Hg4ZnSe4Te (Imm2, No. 44), (010) face, 8.7 Å film
functional: HSE06 hybrid DFT
electron affinity: 4.3 eV

CsCaBr3 (Cmcm, No. 63), (100) face, 8.6 Å film
functional: HSE06 hybrid DFT
electron affinity: 2.1 eV

AgBS2 (P21, No. 4), (100) face, 13.0 Å film
functional: HSE06 hybrid DFT
electron affinity: 4.0 eV

antifluorite Li2S (Fm-3m), (110) surface, 8.0 Å film
functional: WC
electron affinity: 1.7 eV